Computed values

compound & system & functional & remark & quadrupole coupling C_Q of ¹⁷O [MHz] & field-gradient asymmetry η \\
\hline
a-InGaZnO$_{4}$ at a low density of 5.24 g/cm³ & O atom (bonded to 1 In, 2 Ga and 1 Zn; to 1 In, 1 Ga and 1 Zn without the defect; 3.36 Å from the defect) at an O vacancy holding one H (charge -1; as H on metal; the missing O was bonded to 1 In, 2 Ga and 1 Zn; nearest metals Zn at 1.6 Å, In at 2.0 Å, Ga at 2.3 Å, In at 3.2 Å and Ga at 3.4 Å) & DFT-r2SCAN & such values missed their lab check; a learned potential made the glass; it may ionize in a larger cell; metals trap two of the electrons, and in HSE06 such forms are almost never as stable as charge +1 & -2.41 & 0.47 \\